Calculated properties

Ge–Si oxidation by ClO⁻(aq) in SiGe modeled as the Ge(SiH3)2(OH)-SiH3 cluster, 3 more waters included explicitly, 1 mol dm⁻³ etchant, oxidation proceeds stepwise | ωB97M-V/SMD//B3LYP-D4 (remark: this method missed its lab check; the change with temperature is unreliable; only the oxidant's O transfer was searched, and its Cl transfer may be much faster; ωB97M-V's barriers for Ge and SiGe are far above those from measured etch rates) | activation free energy at 80 °C (largest rise from the reactants or any earlier minimum): 50.8 kJ mol⁻¹ | log10 of the pseudo-first-order Eyring rate constant per bond in s⁻¹ at 80 °C and 1 mol/L etchant: 5.4
product complex of the gas-phase ligand exchange Cu(iPr-amd) + AlI3 → CuI + Al(iPr-amd)I2, singlet; iPr-amd: N,N'-diisopropylacetamidinate | ωB97X-D3(BJ) | Al–N distance (bond formed in the reaction): 1.87 angstrom | bond order (Mayer) of the Al–N bond formed on going from reactants to products: 1.64
OH/H-terminated Ge(100)-(2×1) (one of each per dimer, all OH on the same side of the dimer row), F atom (bonded to Ge of the surface; accepting an H bond from O) of reacted XeF2 (split into Xe (with no bond to the surface) and 2 × F (on Ge)), adsorbed at an areal density of 0.78/nm² | HSE06 ΔSCF on r2SCAN+rVV10 geometries (remark: its lab check passed, but had no case like this; other products may be lower) | F 1s BE (vs. E_vac of the adsorbate-free surface, one-point calibration to experiment): 688.89 eV
splitting of surface-bound H2O2 into 2 surface-bound OH fragments on the (111) face of rhodium already carrying 3.0 CH2CHCH2 per square nanometer, A = 1.01 nm² | r2SCAN+rVV10//rev-vdW-DF2 (remark: not checked against measurements; the slab's lower magnetic state isn't used) | reaction energy at infinite separation of the adsorbed species: -3.07 eV
monoclinic hafnium oxide, Ba–Ba defect pair (BaHf–BaHf), charge -1, spin 1/2, about C1 symmetry, nucleus: Hf with 7 O at 2.01 to 2.28 Å, 2.01 Å from the atom with the most spin | r2SCAN on HSE06 geometries (remark: this charge is never the stable one) | Voronoi spin population of the atom: -0.017 electrons
amorphous gallium zinc oxide with an atomic Ga:Zn ratio of 1:1, Ga atom (bonded to 4 O; 3.58 Å from the defect) at an O vacancy (charge 0; the missing O was bonded to 2 Ga and 1 Zn; nearest metals Ga at 1.5 Å, Ga at 1.7 Å, Ga at 3.5 Å, Ga at 3.6 Å and Zn at 3.6 Å) | DFT-r2SCAN (remark: not checked against measurements; a learned potential made the glass; includes a lasting rearrangement of the glass; with the core hole its sign may differ) | Ga 1s binding energy shift without final-state effects, relative to the Ga average in the defect-free film: -0.07 eV | initial-state chemical shift of the Ga 1s XPS binding energy from the same atom's defect-free value: -0.06 eV
clean Al(111) surface, Cl atom (bonded to Al of the surface) of the adsorbed product of the step AlCl3 → AlCl2* + Cl*, adsorbed at an areal density of 0.91/nm² | r2SCAN ΔSCF on r2SCAN+rVV10 geometries (remark: not checked against measurements; the product may have lower forms) | BE(Cl 2p3/2) + Φ(adsorbate-free surface) − BE(Cl 2p3/2, Cl bonded to Al in AlCl3 gas): -4.31 eV | Cl 2p3/2 BE shift, initial-state part (adsorbate-free surface WF added, reference: Cl bonded to Al in gas-phase AlCl3): -1.56 eV | Cl 2p3/2 BE shift due to final-state effects, referenced to Cl bound to Al in AlCl3 vapor (WF of the adsorbate-free surface added to the BE): -2.75 eV
zero-bias MIM junction of FE ZrO2(001) (Pca2_1) with W(110) on both sides, thickness 10 cation planes, electrode bcc W matched to the film lattice, ideal abrupt monodomain model, polarization measured from the cubic fluorite reference, numbering starts at the interface that P points away from | r2SCAN+rVV10 (remark: not checked against measurements) | DOS at the Fermi level in cation layer 7: 4.6e-05 per eV per cation | DOS at the Fermi level in cation layer 8: 0.00056 per eV per cation | DOS at the Fermi level in cation layer 9: 0.0078 per eV per cation | DOS at the Fermi level in cation layer 10: 0.19 per eV per cation
wurtzite aluminum nitride, W substitutional on Al (WAl), charge 0, spin 3/2, about Cs symmetry, nucleus: Al with 4 N at 1.88 to 1.90 Å, 3.2 Å from the atom with the most spin | DD-PBE0 on HSE06 geometries (remark: the ground state is unsure) | e²qQ/h of ²⁷Al: -0.89 MHz | Voronoi spin population of the atom: 0.010 electrons
clean Ru(0001) surface, band of the C-C stretch of CH bonded to two C, Pt and Ru (mixed with the bend of CH bonded to two C, Pt and Ru; the lower in wavenumber of 2 such; 2 modes per cell) at the reacting site after the step Pt(MeCp)Me3 → C9H15Pt* + H* (Pt(MeCp)Me3 dissociates at a C-H bond of the ring's methyl), simulation cell of 1.0 nm² | r2SCAN+rVV10 (remark: such values missed their lab check in r2SCAN+rVV10; the product may have lower forms) | position of the band's lowest-lying mode in the harmonic approximation: 942 cm-1 | harmonic frequency ω of the band's highest-frequency mode: 955 cm-1
initially bare α-MoO3(010) slab carrying 3.1 adsorbed HCl per nm², cell area 1.29 nm² | HSE06//r2SCAN+rVV10 (remark: a rebuilt layer, which a real surface needn't reach; the slab may be too thin) | energy of the highest occupied electronic state in the slab's upper half, with the vacuum level at zero: -8.60 eV | E_LUMO − E_vac for the upper half of the slab: -6.07 eV
bare La2O3(0001) in its hexagonal polymorph, ordered monolayer of the alcohol C8H18O (R-OH → RO* + H*, R = octyl, H* on a surface anion), 2.99 molecules/nm², 2 per cell | rev-vdW-DF2 (remark: this kind of calculation missed its lab check; includes a rearrangement of the surface) | z_max(molecules) − z_max(uncoated surface), excluding H atoms: 6.8 angstrom
gas-phase ligand exchange AlH(CH3CH(CH3)O)(CH3) + BH3 → AlH2(CH3CH(CH3)O) + BH2CH3 | ωB97X-D3(BJ) | bond length r(Al–C) (reactant 1, reacting bond): 1.94 angstrom | first-reactant Mayer bond order for the Al–C bond that undergoes reaction: 1.09 | atomic charge of Al in the first reactant from Hirshfeld population analysis: 0.58 e | length of the reacting B–H bond in the second reactant: 1.20 angstrom | MBO of the reacting B–H bond in reactant 2: 0.98 | Hirshfeld atomic charge q(B) in the second reactant: 0.18 e
CaF2(111), reaction Ca* + 2 F* + 2 HCOOH(g) → Ca vacancy + Ca(HCOO)2(g) + 2 HF(g) at a top Ca atom (originally bonded to 7 F), 1.52 nm² cell | rev-vdW-DF2//r2SCAN+rVV10 (remark: r2SCAN+rVV10 missed its lab check on which materials etch) | overall reaction energy per atom removed: 5.22 eV
atomic Ir adsorbed on Al/Ir-terminated IrAl(110) precovered with 15.6 Al per nm², A = 1.02 nm² | rev-vdW-DF2 | d(Ir_ads–Al_surf), shortest: 2.34 angstrom
bilayer of H-WSTe (Te-W-S from the bottom) on H-WSTe (S-W-Te from the bottom) sliding from AbA BaB to AbA CbC stacking, atomic planes listed from the bottom, A/B/C for anions and a/b/c for cations | optB86b-vdW (remark: not checked against measurements; sensitive to the choice of valence shells) | Eb per unit area between layers stacked AbA BaB: 27.00 meV Å⁻² | barrier height ΔE for sliding out of the AbA BaB registry: 53.14 meV per unit cell | sliding barrier per unit area Eb/A from AbA BaB stacking: 5.489 meV Å⁻² | sliding barrier height (initial stacking AbA CbC): 0.22 meV per unit cell | maximum interlayer shear stress for sliding out of AbA BaB stacking: 962 MPa
shorted FeCAP made of (001)-oriented Pca21 Hf0.5Zr0.5O2 and (111)-oriented, tantalum-terminated TaN electrodes, 8 cation planes thick, ordered alloy, rock-salt TaN strained to fit the film, abrupt single-domain model, polarization counted from cubic fluorite, with 1/2 O removed and 1/2 N added for each outermost cation at its top interface, at the bottom electrode | spin-polarized r2SCAN+rVV10 on geometries relaxed without spin (remark: the same calculation in r2SCAN+rVV10 missed its lab check; an electrode reconstructed; a band edge is near the Fermi level in r2SCAN+rVV10, so carriers may spill into the film; electrons in the film probably pin an interface's barrier; includes any change in the interface's bonding) | Φn(P away from electrode) − Φn(P toward electrode): -0.94 eV
zinc-blende GaAs [F-43m], B on Ga's site next to a vacancy of Ga, charge -1, Cs symmetry, local vibrational mode: the 3rd highest of 3 | DFT-r2SCAN | mode kinetic energy fraction on the defect B: 0.93 | normalized kinetic energy distribution (KED) weight in the mode for a neighboring As atom 2.17 Å away from the defect's B: 0.03 | angle between ⟨100⟩ and the displacement of the defect B atom: 21 degrees
the gas-phase ion-pair formation e⁻ + NbF4(NCO) → NbF4⁺ + NCO⁻ + e⁻ | CCSD(T)//ωB97X-D3(BJ) (remark: not checked against measurements) | thermochemical threshold at 0 K: 8.49 eV
Si–O bond cleavage in Si(OSiH3)(OH)2-OSiH3 (a cluster model of SiO2) by H3PO4 in aqueous solution, associative attack at 1 molar etchant, with 2 more water molecules included explicitly | ωB97M-V/C-PCM//B3LYP-D4 (remark: this method missed its lab check) | Gibbs free energy of association of the separated reactants into the reactant complex at 25 °C: 17.4 kJ mol⁻¹ | Gibbs free energy of the first transition state (Si-O bond formation) relative to the separated reactants at 25 °C: 37.5 kJ mol⁻¹ | relative free energy ΔG of the adduct IM1 at 25 °C (separated reactants taken as zero): 33.4 kJ mol⁻¹ | relative Gibbs energy of TS2 (hydrogen transfer, 25 °C, separated reactants as zero): 69.9 kJ mol⁻¹ | Gibbs free energy of the second intermediate (adduct) relative to the separated reactants at 25 °C: 60.2 kJ mol⁻¹ | relative Gibbs energy of the post-reaction complex (25 °C, separated reactants as zero): 21.4 kJ mol⁻¹
adsorbate-free In0.5Ga0.5As(110), etch step (*As)(*Br)GaBr2 → the surface without it + GaBr3(g) (GaBr3 leaving; once the site has reacted with 3 Br2), in-plane cell area of 1.46 nm² | HSE06-D3(BJ)//r2SCAN+rVV10 (remark: not checked against measurements; the alloy is an ordered stand-in) | ΔEr (final state: separated products): 1.43 eV
Sc–O bond cleavage in ScF2(H2O)-OSc(OH)2(H2O) (a cluster model of Sc2O3) by H3PO4 in aqueous solution, with 3 extra explicit water molecules and 1 M etchant, route where the new group first attaches to the metal | ωB97M-V/C-PCM//B3LYP-D4 (remark: this method missed its lab check; the metal has fewer neighbors than in many solids, so may react far more easily than its film; the metal may hold too few waters; ωB97M-V's barriers on metals are below measured ones; forms with a further bridge, which can be much lower, were left out) | activation free energy at 25 °C (largest rise from the reactants or any earlier minimum): 49.1 kJ mol⁻¹ | log10 of the pseudo-first-order Eyring rate constant per bond in s⁻¹ at 25 °C and 1 mol/L etchant: 4.2
SiHCl3 adsorbed on Ru/Si-terminated CsCl-type RuSi(110) precovered with 14.4 Si per nm², A = 0.97 nm² | rev-vdW-DF2 (remark: this method missed its lab check on clean surfaces) | adsorption energy, with more negative values meaning stronger binding: -0.41 eV
molybdenum disilicide [I4/mmm, tetragonal], vacancy-mediated migration of Sb, Si-site species + V_Si pair, chemical-potential range cut off by elemental precipitation or spontaneous vacancies, stability against other compounds not imposed | PBEsol on r2SCAN geometries (remark: the same calculation in r2SCAN missed its lab check; may not be converged with the cell's size; diffusion in real samples may be far faster) | Q with thermal equilibrium vacancies (Mo-rich limit): 1.77 eV | Q with thermal equilibrium vacancies (Si-rich limit): 2.67 eV